Cu(111) (clean surface), reaction Hf(OiPr)4 → C12H27HfO4* + H* (by C-H scission; Hf(OiPr)4 = tetraisopropoxohafnium) at a full inhibitor layer of acetic acid (bound by AcOH → C2H3O2* + ½ H2; 6.7 per nm²), in-plane cell area 1.48 nm² / rev-vdW-DF2//r2SCAN+rVV10 (remark: not checked against measurements; a product has no bond to the surface, and might desorb; the inhibitors move aside, over an unknown barrier) / reaction energy from the separated reactants to the adsorbed products: 1.43 eV
a-SiO2 slab with 4.1 surface OH per nm², reaction O-H* + MoO2Cl2 → O-MoO2Cl* + HCl at a full inhibitor layer of octylphosphonic acid (bound by OctPO3H2 + OH* → PC8H18O3* + H2O; 4.1 per nm²), less one molecule per cell,, in-plane cell area 1.45 nm² / HSE06-D3(BJ)//r2SCAN+rVV10 (remark: not checked against measurements; one patch of a glass that a learned potential made; the reference layer relaxed to a lower form; the slab has a lower form) / reaction energy from the separated reactants to the adsorbed products: -0.42 eV